First-principles data

Compound; Case; Functional; Remark; Reverse activation barrier from the separately adsorbed products [eV]
the reaction CH3CH2I* → C2H5* + I* on Mo(110) precovered with 8.9 Cl per nm²; 1.12 nm² cell; optB88-vdW//rev-vdW-DF2; "the same calculation in rev-vdW-DF2 missed its lab check on clean surfaces' barriers; the layer rearranges into a higher form than its reference, and a lower one may exist; the barrier may be too high, as the path starts above the reactants' lowest state; the saddle is mainly another motion than the bond's breaking"; 0.93
the reaction N2H4* → 2 NH2* on Ir(211) precovered with 9.1 NH per nm²; 1.09 nm² cell; RPBE//rev-vdW-DF2; "the layer rearranges into a higher form than its reference, and a lower one may exist; the barrier may be too high, as the path starts above the reactants' lowest state; the saddle has no imaginary mode on a rigid slab; the barrier may be too low, as DFT didn't follow the whole path"; 1.96